First-principles data

two-atom system of uncharged Sb and Ba in free space, lowest electronic state found, spin-unrestricted / scalar-relativistic r²SCAN / expectation value of S² (1.4 Å apart): 0.75 / expectation value of S² (1.5 Å apart): 0.75 / expectation value of S² (1.6 Å apart): 0.75 / expectation value of S² (1.8 Å apart): 0.75 / expectation value of S² (2 Å apart): 0.75 / expectation value of S² (2.2 Å apart): 0.76
two-atom system of uncharged Nb and La in free space, lowest electronic state found, spin-unrestricted / scalar-relativistic r²SCAN / expectation value of S² (1.4 Å apart): 1.01 / expectation value of S² (1.5 Å apart): 1.01 / expectation value of S² (1.6 Å apart): 1.01 / expectation value of S² (1.8 Å apart): 1.01 / expectation value of S² (2 Å apart): 1.01 / expectation value of S² (2.2 Å apart): 2.41
two-atom system of uncharged Be and Re in free space, lowest electronic state found, spin-unrestricted / scalar-relativistic r²SCAN / expectation value of S² (0.15 Å apart): 0.75 / expectation value of S² (0.2 Å apart): 0.75 / expectation value of S² (0.25 Å apart): 0.75 / expectation value of S² (0.3 Å apart): 0.75 / expectation value of S² (0.35 Å apart): 0.75 / expectation value of S² (0.4 Å apart): 0.75
two-atom system of uncharged Li and Ru in free space, lowest electronic state found, spin-unrestricted / scalar-relativistic r²SCAN / expectation value of S² (0.8 Å apart): 0.75 / expectation value of S² (0.9 Å apart): 0.76 / expectation value of S² (1 Å apart): 0.76 / expectation value of S² (1.1 Å apart): 0.77 / expectation value of S² (1.2 Å apart): 0.79 / expectation value of S² (1.3 Å apart): 0.92
two-atom system of uncharged Na and Al in free space, lowest electronic state found, spin-unrestricted / scalar-relativistic r²SCAN / expectation value of S² (0.8 Å apart): 2.01 / expectation value of S² (0.9 Å apart): 2.02 / expectation value of S² (1 Å apart): 2.02 / expectation value of S² (1.1 Å apart): 2.03 / expectation value of S² (1.2 Å apart): 2.03 / expectation value of S² (1.3 Å apart): 2.04
two-atom system of uncharged Al and Ca in free space, lowest electronic state found, spin-unrestricted / scalar-relativistic r²SCAN / expectation value of S² (1.6 Å apart): 0.78 / expectation value of S² (1.8 Å apart): 3.76 / expectation value of S² (2 Å apart): 3.76 / expectation value of S² (2.2 Å apart): 3.75 / expectation value of S² (2.4 Å apart): 3.76 / expectation value of S² (2.6 Å apart): 3.76
two-atom system of uncharged Y and Ag in free space, lowest electronic state found, spin-unrestricted / scalar-relativistic r²SCAN / expectation value of S² (0.7 Å apart): 2.11 / expectation value of S² (0.8 Å apart): 2.03 / expectation value of S² (0.9 Å apart): 2.03 / expectation value of S² (1 Å apart): 2.02 / expectation value of S² (1.1 Å apart): 2.02 / expectation value of S² (1.2 Å apart): 2.02
an isolated pair of neutral Be and O atoms, lowest electronic state found, spin-unrestricted / scalar-relativistic r²SCAN / expectation value of S² (0.05 Å apart): 0.00 / expectation value of S² (0.07 Å apart): 0.29 / expectation value of S² (0.1 Å apart): 0.61 / expectation value of S² (0.125 Å apart): 0.78 / expectation value of S² (0.15 Å apart): 0.75 / expectation value of S² (0.2 Å apart): 0.00
an isolated pair of neutral Mo and Rh atoms, lowest electronic state found, spin-unrestricted / scalar-relativistic r²SCAN / expectation value of S² (0.7 Å apart): 4.20 / expectation value of S² (0.8 Å apart): 3.82 / expectation value of S² (0.9 Å apart): 3.81 / expectation value of S² (1 Å apart): 3.81 / expectation value of S² (1.1 Å apart): 3.76 / expectation value of S² (1.2 Å apart): 3.76
two-atom system of uncharged Fe and In in free space, lowest electronic state found, spin-unrestricted / scalar-relativistic r²SCAN / expectation value of S² (1.3 Å apart): 1.04 / expectation value of S² (1.4 Å apart): 1.53 / expectation value of S² (1.5 Å apart): 3.99 / expectation value of S² (1.6 Å apart): 4.00 / expectation value of S² (1.8 Å apart): 4.09 / expectation value of S² (2 Å apart): 3.95
two-atom system of uncharged Cl and Tc in free space, lowest electronic state found, spin-unrestricted / scalar-relativistic r²SCAN / expectation value of S² (2 Å apart): 6.02
isolated neutral Mg–Mg atom pair, lowest electronic state found, spin-unrestricted / scalar-relativistic r²SCAN / expectation value of S² (1.4 Å apart): 2.02 / expectation value of S² (1.5 Å apart): 2.02 / expectation value of S² (1.6 Å apart): 2.02 / expectation value of S² (1.8 Å apart): 2.02 / expectation value of S² (2 Å apart): 2.03 / expectation value of S² (2.2 Å apart): 0.00
an isolated pair of neutral Mn and W atoms, lowest electronic state found, spin-unrestricted / scalar-relativistic r²SCAN / expectation value of S² (0.3 Å apart): 8.76 / expectation value of S² (0.35 Å apart): 8.76 / expectation value of S² (0.4 Å apart): 3.77 / expectation value of S² (0.45 Å apart): 3.76 / expectation value of S² (0.5 Å apart): 3.76 / expectation value of S² (0.6 Å apart): 3.76
two-atom system of uncharged H and Co in free space, lowest electronic state found, spin-unrestricted / scalar-relativistic r²SCAN / expectation value of S² (0.05 Å apart): 2.00 / expectation value of S² (0.07 Å apart): 2.00 / expectation value of S² (0.1 Å apart): 2.00 / expectation value of S² (0.125 Å apart): 2.00 / expectation value of S² (0.15 Å apart): 2.00 / expectation value of S² (0.2 Å apart): 2.00
an isolated pair of neutral Te and Tl atoms, lowest electronic state found, spin-unrestricted / scalar-relativistic r²SCAN / expectation value of S² (0.9 Å apart): 1.30 / expectation value of S² (1 Å apart): 0.76 / expectation value of S² (1.1 Å apart): 0.75 / expectation value of S² (1.2 Å apart): 0.75 / expectation value of S² (1.3 Å apart): 0.75 / expectation value of S² (1.4 Å apart): 0.75
two-atom system of uncharged Sc and Ru in free space, lowest electronic state found, spin-unrestricted / scalar-relativistic r²SCAN / expectation value of S² (0.25 Å apart): 0.77 / expectation value of S² (0.3 Å apart): 0.77 / expectation value of S² (0.35 Å apart): 3.76 / expectation value of S² (0.4 Å apart): 3.76 / expectation value of S² (0.45 Å apart): 0.75 / expectation value of S² (0.5 Å apart): 0.75
an isolated pair of neutral Al and Xe atoms, lowest electronic state found, spin-unrestricted / scalar-relativistic r²SCAN / expectation value of S² (3.25 Å apart): 0.76 / expectation value of S² (3.5 Å apart): 0.76
two-atom system of uncharged Ar and Ru in free space, lowest electronic state found, spin-unrestricted / scalar-relativistic r²SCAN / expectation value of S² (0.6 Å apart): 0.00 / expectation value of S² (0.7 Å apart): 0.00 / expectation value of S² (0.8 Å apart): 0.00 / expectation value of S² (0.9 Å apart): 0.00 / expectation value of S² (1 Å apart): 2.01 / expectation value of S² (1.1 Å apart): 2.01
two-atom system of uncharged Na and Ge in free space, lowest electronic state found, spin-unrestricted / scalar-relativistic r²SCAN / expectation value of S² (1 Å apart): 0.76 / expectation value of S² (1.1 Å apart): 0.76 / expectation value of S² (1.2 Å apart): 0.76 / expectation value of S² (1.3 Å apart): 3.75 / expectation value of S² (1.4 Å apart): 3.75 / expectation value of S² (1.5 Å apart): 3.75
an isolated pair of neutral Mg and Zr atoms, lowest electronic state found, spin-unrestricted / scalar-relativistic r²SCAN / expectation value of S² (1.1 Å apart): 6.18 / expectation value of S² (1.2 Å apart): 6.20 / expectation value of S² (1.3 Å apart): 6.23 / expectation value of S² (1.4 Å apart): 6.26 / expectation value of S² (1.5 Å apart): 6.28 / expectation value of S² (1.6 Å apart): 0.00
two-atom system of uncharged K and W in free space, lowest electronic state found, spin-unrestricted / scalar-relativistic r²SCAN / expectation value of S² (0.3 Å apart): 0.76 / expectation value of S² (0.35 Å apart): 0.77 / expectation value of S² (0.4 Å apart): 0.77 / expectation value of S² (0.45 Å apart): 0.76 / expectation value of S² (0.5 Å apart): 0.76 / expectation value of S² (0.6 Å apart): 0.76
an isolated pair of neutral F and Ga atoms, lowest electronic state found, spin-unrestricted / scalar-relativistic r²SCAN / expectation value of S² (1 Å apart): 0.00 / expectation value of S² (1.1 Å apart): 0.00 / expectation value of S² (1.2 Å apart): 0.00 / expectation value of S² (1.3 Å apart): 0.00 / expectation value of S² (1.4 Å apart): 0.00 / expectation value of S² (1.5 Å apart): 0.00
two-atom system of uncharged Si and Rh in free space, lowest electronic state found, spin-unrestricted / scalar-relativistic r²SCAN / expectation value of S² (0.5 Å apart): 3.75 / expectation value of S² (0.6 Å apart): 0.75 / expectation value of S² (0.7 Å apart): 3.76 / expectation value of S² (0.8 Å apart): 3.76 / expectation value of S² (0.9 Å apart): 3.76 / expectation value of S² (1 Å apart): 0.77
an isolated pair of neutral Na and Br atoms, lowest electronic state found, spin-unrestricted / scalar-relativistic r²SCAN / expectation value of S² (1.1 Å apart): 0.00 / expectation value of S² (1.2 Å apart): 0.00 / expectation value of S² (1.3 Å apart): 0.00 / expectation value of S² (1.4 Å apart): 0.00 / expectation value of S² (1.5 Å apart): 0.00 / expectation value of S² (1.6 Å apart): 0.00